MoAl (space group No. 123) by PBEsol → volume 15.0 Å³ per atom
InGa2P3 (space group No. 119) by PBEsol → volume 21.7 Å³ per atom
In2S2Se (space group I41md) by r2SCAN → volume 31.3 Å³ per atom
ScRhSe (space group F-43m) by MS2 → volume 18.4 Å³ per atom